Calculated properties

At the r²SCAN+rVV10 level, SnSe(100) (Pnma) on InSe(0001) (P6₃/mmc) shows a W_sep of 0.281 J/m^2, a shortest interatomic distance across the interface of 3.42 Å and an interface dipole Δ of -0.0250 eV.
According to r²SCAN+rVV10, SrBi₂O₄(100) on YAlO₃(100), coincidence cell 2 has a W_sep of 0.629 J/m^2, a shortest interatomic distance across the interface of 2.21 Å and an interface dipole Δ of -0.687 eV.
At the HSE06 with r²SCAN's spin-orbit shift level, a vertical GeBi₂Te₄/GaS heterostructure of monolayers shows a computed E_g(GaS) of 3.30 eV.
According to HSE06 with spin–orbit coupling, the junction between In₀.₁₈₇₅Al₀.₁₈₇₅Ga₀.₆₂₅As and MgS, pseudomorphic on In₀.₁₈₇₅Al₀.₁₈₇₅Ga₀.₆₂₅As(110) (remark: this method failed a lab check: barrier for electrons) has a conduction band lineup (MgS measured from In₀.₁₈₇₅Al₀.₁₈₇₅Ga₀.₆₂₅As) of 0.571 eV.
According to r²SCAN+rVV10 with HSE06 band edges, the AlP(100)/Cu₂ZnSnS₄(100) heterointerface has a valence band lineup (AlP measured from Cu₂ZnSnS₄) of -0.672 eV and a conduction band lineup (AlP measured from Cu₂ZnSnS₄) of 0.264 eV.
According to r²SCAN+rVV10, P63/mmc Zn(0001) on P42/mnm TaO2(110), fit 2 has a W_sep of 0.817 J/m^2, a shortest interatomic distance across the interface of 2.17 Å and a junction contact potential of 0.0587 eV.
At the r²SCAN+rVV10 level, Fm-3m BaSe(100) on P-421m BaSe3(001) shows a W_sep of 0.355 J/m^2, a shortest interatomic distance across the interface of 2.59 Å and an interface dipole Δ of -1.01 eV.
At the r²SCAN+rVV10 level, HfTaSe4 (P3m1) shows a K_0 of 40 GPa.
At the r²SCAN+rVV10 level, a stack of two HfNbS₄ monolayers shows a normal traction–separation stiffness of 71.3 GPa/nm, a shear stiffness of 21.3 GPa/nm and a vertical distance between the layers' facing surface atoms of 2.93 Å.
At the r²SCAN+rVV10 with HSE06 band edges level, the Mg₃Sb₂(0001)/CrI₃(0001) heterointerface shows a valence band lineup (Mg₃Sb₂ measured from CrI₃) of 1.12 eV and a conduction band lineup (Mg₃Sb₂ measured from CrI₃) of 0.159 eV.
At the r²SCAN level, Fe₃Ni₁₂Zn (P4/mmm) shows a shear modulus of 102 GPa and a Young's modulus (Y) of 263 GPa.
According to r²SCAN+rVV10 with HSE06 band edges, the Mg(0001)/ScPtSb(100) interface, coincidence cell 3 (remark: this method failed a lab check: a barrier's change between two metals on one substrate) has an n-type barrier height of 0.834 eV and a p-type barrier height of -0.0569 eV.
At the r²SCAN+rVV10 level, LaS(100) on Nb₂C(100) shows a W_sep of 2.09 J/m^2, a shortest interatomic distance across the interface of 2.45 Å and a junction contact potential of -1.51 eV.
According to r²SCAN+rVV10, P63/mmc Ho(10-10) on P-6m2 WC(10-10) has a W_sep of 4.08 J/m^2, a shortest interatomic distance across the interface of 2.40 Å and a junction contact potential of -1.95 eV.
According to r²SCAN+rVV10, Fm-3m NaF(100) on P63/mmc MoSe2(0001) has a W_sep of 0.245 J/m^2, a shortest interatomic distance across the interface of 3.15 Å and an interface dipole Δ of -0.112 eV.
At the r²SCAN+rVV10 level, I-42d CuAlS2(103) on Fm-3m CaO(100) shows a W_sep of 0.598 J/m^2, a shortest interatomic distance across the interface of 1.74 Å and an interface dipole Δ of 1.89 eV.
According to r²SCAN+rVV10 with HSE06 band edges, I4/mmm Ba2SnO4(001) on Pn-3m Cu2O(110) has a valence band lineup (Ba₂SnO₄ measured from Cu₂O) of -1.84 eV and a conduction band lineup (Ba₂SnO₄ measured from Cu₂O) of 0.625 eV.
According to r²SCAN+rVV10, NbB(010) on Cu(110), coincidence cell 4 has a W_sep of 3.90 J/m^2, a shortest interatomic distance across the interface of 2.12 Å and a junction contact potential of -0.635 eV.
At the r²SCAN+rVV10 level, Ni₃N(101̄1) on MoSe₂(0001) (remark: this method failed a lab check: work of separation) shows a W_sep of 1.53 J/m^2.
According to r²SCAN+rVV10, P63/mmc NiAs(10-10) on P21/m NbSe3(10-1) has a W_sep of 0.425 J/m^2, a shortest interatomic distance across the interface of 2.46 Å and a junction contact potential of 0.390 eV.
According to r²SCAN, Gd on InGaAs2(001) has an interface energy per unit area of -3.56 J/m^2.
According to r²SCAN+rVV10, a vertical LaOBr/WS₂ heterostructure of monolayers has an interlayer binding energy of 13.2 meV/Å², an interlayer distance of 3.41 Å and an interface dipole Δ of -0.0779 eV.
According to r²SCAN, Mn₄Al₁₁ (P1̄) has a net magnetization of 0.1 μB per atom.
At the HSE06 with spin–orbit coupling level, the junction between InP and In₀.₈₁₂₅Ga₀.₁₈₇₅P₀.₈₁₂₅Sb₀.₁₈₇₅, pseudomorphic on In₀.₈₁₂₅Ga₀.₁₈₇₅P₀.₈₁₂₅Sb₀.₁₈₇₅(110) shows a conduction band lineup (In₀.₈₁₂₅Ga₀.₁₈₇₅P₀.₈₁₂₅Sb₀.₁₈₇₅ measured from InP) of 0.0114 eV, a valence band lineup (InP measured from In₀.₈₁₂₅Ga₀.₁₈₇₅P₀.₈₁₂₅Sb₀.₁₈₇₅) of -0.352 eV, a computed E_g(InP) of 1.30 eV and a computed E_g(In₀.₈₁₂₅Ga₀.₁₈₇₅P₀.₈₁₂₅Sb₀.₁₈₇₅) of 0.960 eV.
At the r²SCAN+rVV10 level, Zn(0001) on YAlO3(100) (orthorhombic perovskite structure) shows an interfacial distance of 2.40 Å.
According to r²SCAN+rVV10, Pnnm PtO2(010) on F-43m GaP(110) has a W_sep of 2.03 J/m^2, a shortest interatomic distance across the interface of 1.64 Å and an interface dipole Δ of 2.27 eV.
According to r²SCAN+rVV10, Na(110) on Ba₂ZrS₄(001) (remark: this method failed a lab check: work of separation) has a W_sep of 0.601 J/m^2.
At the r²SCAN+rVV10 with HSE06 band edges level, Pm-3m CsPbBr3(100) on P42/mnm TiO2(100) shows a valence band lineup (CsPbBr₃ measured from TiO₂) of 2.27 eV and a conduction band lineup (CsPbBr₃ measured from TiO₂) of -0.0815 eV.
According to r²SCAN+rVV10 with HSE06 band edges, the MgSc₂S₄(110)/CdZnTe₂(100) [zincblende (110)] heterointerface has a valence band lineup (MgSc₂S₄ measured from CdZnTe₂) of -1.62 eV and a conduction band lineup (MgSc₂S₄ measured from CdZnTe₂) of -0.537 eV.
At the r²SCAN level, RhGe on Ge(110) shows an interface energy per unit area of 0.964 J/m^2.
At the r²SCAN+rVV10 level, Tm₂O₂S(011̄1) on MgF₂(100) shows a W_sep of 0.760 J/m^2, a shortest interatomic distance across the interface of 2.02 Å and an interface dipole Δ of -0.291 eV.
At the r²SCAN+rVV10 with HSE06 band edges level, a vertical MoSeTe/PtSeS heterostructure of monolayers (remark: this method failed a lab check: barrier for holes) shows a valence band lineup (PtSeS measured from MoSeTe) of -1.52 eV.